Computed values

PbO2 [Fm-3m], at 1.5 GPa by GW (G0W0 from PBEsol) -> electronic DOS in a window of about ±0.2 eV centered on the Fermi energy 0.279 states/eV per atom, ⟨vF⟩ 2.206 10⁵ m/s
Ag4TeS5 [I4/m], at 2.5 GPa by r²SCAN -> electronic DOS in a window of about ±0.2 eV centered on the Fermi energy 0.447 states/eV per atom
Ru6BSi2 [P-62m] by GGA-PBEsol -> electronic DOS in a window of about ±0.2 eV centered on the Fermi energy 0.761 states/eV per atom
Hf4ZrN4 [I4/m, No. 87] by rVV10 -> electronic DOS in a window of about ±0.2 eV centered on the Fermi energy 0.430 states/eV per atom
V3Si5Ge [C2] by r2SCAN+SOC -> electronic DOS in a window of about ±0.2 eV centered on the Fermi energy 0.545 states/eV per atom
NbCuAl [Imma, No. 74], using the ZrCuAl cell parameters by HSE -> electronic DOS in a window of about ±0.2 eV centered on the Fermi energy 0.456 states/eV per atom, GH 68.38 GPa, Young's modulus E in the Hill approximation 164.4 GPa, Poisson's ratio (Hill) 0.203, longitudinal wave velocity of the polycrystalline aggregate 5.444 km s⁻¹, S-wave velocity of the polycrystalline material 3.325 km s⁻¹
Mg2CdY3Cu3 [Amm2], -0.75% biaxial strain in the (001) plane by HISS -> electronic DOS in a window of about ±0.2 eV centered on the Fermi energy 0.609 states/eV per atom, E_strained − E_unstrained 0.823 meV per atom, average in-plane normal stress (+ tensile, − compressive) -0.782 GPa
Sr2PdCd [P4/mmm, No. 123] by SCAN -> electronic DOS in a window of about ±0.2 eV centered on the Fermi energy 0.532 states/eV per atom
Ag5Al3 [C2/m, No. 12] by r²SCAN -> electronic DOS in a window of about ±0.2 eV centered on the Fermi energy 0.244 states/eV per atom
CaCr2In4 [I4/mmm, No. 139] by GGA-PBEsol (remark: not the ground state) -> electronic DOS in a window of about ±0.2 eV centered on the Fermi energy 0.622 states/eV per atom, spin polarization near EF -23.89 %, GH 30.31 GPa, Young's modulus E in the Hill approximation 77.57 GPa, stiffness matrix element C11 102.7 GPa, stiffness matrix element C12 48.59 GPa
Y2IrPd3 [R-3m], at 8 GPa by DFT-LDA -> electronic DOS in a window of about ±0.2 eV centered on the Fermi energy 0.749 states/eV per atom
HfNb2Sn [P21/m, No. 11] by GGA-PBEsol -> electronic DOS in a window of about ±0.2 eV centered on the Fermi energy 0.841 states/eV per atom
K2TaBr6 [Fm-3m, No. 225], under uniaxial strain of +2.4% in the [110] direction, other dimensions fixed by PBEsol+SOC -> electronic DOS in a window of about ±0.2 eV centered on the Fermi energy 0.847 states/eV per atom
epsilon-Au3In, under +2.25% shear between [010] and [100] by GGA-PBEsol -> electronic DOS in a window of about ±0.2 eV centered on the Fermi energy 0.304 states/eV per atom, E_strained − E_unstrained 1.112 meV per atom, tangential stress 0.772 GPa
Ag5Cu [P4/mmm, No. 123] by TM -> electronic DOS in a window of about ±0.2 eV centered on the Fermi energy 0.272 states/eV per atom
NiPd4In [Cmmm, No. 65], under 3 GPa by HSE -> electronic DOS in a window of about ±0.2 eV centered on the Fermi energy 0.267 states/eV per atom, spin polarization near EF -1.54 %, largest atomic spin magnetic moment 0.987 Bohr magnetons
VRh [Cmmm, No. 65], under biaxial strain of -3% in the (001) plane by PBEsol+SOC -> electronic DOS in a window of about ±0.2 eV centered on the Fermi energy 0.803 states/eV per atom, ⟨vF⟩ 2.502 10⁵ m/s
Co3GeSi [Cmcm] by WC -> electronic DOS in a window of about ±0.2 eV centered on the Fermi energy 0.612 states/eV per atom, spin polarization near EF -10.36 %, largest atomic spin magnetic moment 0.555 Bohr magnetons
TiMo2SiN2 [P4mm], on the lattice of CrMo2SiN2 by GGA-PBEsol -> electronic DOS in a window of about ±0.2 eV centered on the Fermi energy 0.843 states/eV per atom
Ti4NiRh [P4/mmm, No. 123] by r²SCAN (remark: doubtful: the average over energy may be far from the value at the Fermi level itself, and can even change the other way) -> electronic DOS in a window of about ±0.2 eV centered on the Fermi energy 0.647 states/eV per atom
Hf3Ga5 [Pmmm] by r²SCAN -> electronic DOS in a window of about ±0.2 eV centered on the Fermi energy 0.435 states/eV per atom
RuPdSb [F-43m, No. 216] by r2SCAN+rVV10 -> electronic DOS in a window of about ±0.2 eV centered on the Fermi energy 0.532 states/eV per atom, ⟨vF⟩ 5.675 10⁵ m/s
Ga3P2As [Immm, No. 71], using the In3P2As cell parameters by DFT-LDA -> electronic DOS in a window of about ±0.2 eV centered on the Fermi energy 0.652 states/eV per atom
Ti3VFe4 [P4/mmm, No. 123] by AM05 -> electronic DOS in a window of about ±0.2 eV centered on the Fermi energy 0.841 states/eV per atom